Calculations on Sc8Zr2LiZn in I4/mmm with DFT-r2SCAN (remark: without LO-TO splitting) yield a highest optical phonon frequency at Γ of 375 cm-1. With Stillinger-Weber (force field), we obtain for Cd6HgSe3Te4 in R3m (remark: without LO-TO splitting) a highest optical phonon frequency at Γ of 243 cm-1. With DFT-PBEsol, we obtain for MgLi₂SiTe₄ in No. 121 (-1% uniaxial strain parallel to [100]) (remark: without LO-TO splitting) a highest optical phonon frequency at Γ of 382 cm-1. Calculations on InAlPb₂ in No. 123 with PET-MAD-S 1.6 (machine-learned potential) (remark: without LO-TO splitting) yield a highest optical phonon frequency at Γ of 172 cm-1. Calculations on MgCd₂SeTe₂ in No. 8 (P = 4 GPa) with DFT-PBEsol (remark: without LO-TO splitting) yield a highest optical phonon frequency at Γ of 318 cm-1. Calculations on CsAuMnTe2 in Cmme with MACE-MPA-0 (machine-learned potential) (remark: not the ground state; without LO-TO splitting) yield a highest optical phonon frequency at Γ of 197 cm-1. With DFT-HSE06, we obtain for aluminum monoxycarbide in No. 166 (biaxial ε∥ = +1%, (112̄0) plane) (remark: without LO-TO splitting) a highest optical phonon frequency at Γ of 774 cm-1. Calculations on AuGaSSe in No. 186 (same cell size and shape as InGaSSe) with r2SCAN+D3(BJ) (remark: without LO-TO splitting) yield a highest optical phonon frequency at Γ of 298 cm-1. With DFT-PBEsol, we obtain for In₂Ge₂ScGaS₆ in No. 5 (remark: without LO-TO splitting) a highest optical phonon frequency at Γ of 273 cm-1. With HSE06+D3(BJ), we obtain for AuRhF4 in Cmmm (on the lattice of AgRhF4) (remark: without LO-TO splitting) a highest optical phonon frequency at Γ of 563 cm-1. With DFT-r2SCAN, we obtain for Zr₂AuAs₄ in No. 115 (same cell size and shape as Zr₂CuAs₄) (remark: without LO-TO splitting) a highest optical phonon frequency at Γ of 242 cm-1. Calculations on InZn₂ in No. 12 with DFT-HSE06 (remark: without LO-TO splitting) yield a highest optical phonon frequency at Γ of 133 cm-1.